(-111) HfF4, reaction Hf(acac)2* + F* + Sn(acac)2(g) → Hf(acac)3* + SnF(acac)(g) at a top Hf atom (originally bonded to 6 F), 1.78 nm² slab cell by ωB97M-V//r2SCAN+rVV10 (remark: not checked against measurements; a state may be metastable) -> reaction energy of ligand uptake 0.24 eV
bare β-Ga2O3(010), reaction GaCl3* + TMEDA(g) → GaCl3(TMEDA)* (TMEDA = tetramethylethylenediamine) at a top Ga atom (originally bonded to 3 O), 1.37 nm² cell by RPBE//r2SCAN+rVV10 (remark: not checked against measurements; a state may be metastable; the surface is metastable, as it has a lower form) -> reaction energy of ligand uptake 0.66 eV